Computed values

Formula  Symmetry  Functional  Result
Sc8IrGa2  C2/m  DFT (r2SCAN)  shortest Sc–Ir bond length 2.68 angstrom; shortest Sc–Ga bond length 2.79 angstrom
Ni2RhIr3  C2/c  DFT (r2SCAN)  total magnetic moment per atom 0.10 μB per atom
Ba3In2As4  C2/c  r²SCAN+rVV10  Bader volume averaged over Ba sites 29.3 Å3; Bader volume averaged over In sites 23.1 Å3; Bader volume averaged over As sites 38.6 Å3
La2YNi  Cmcm  DFT (r2SCAN)  number of electrons in occupied 3d states per Ni atom 8.8; barycentre of the filled part of the Ni 3d band referenced to the Fermi energy -1.96 eV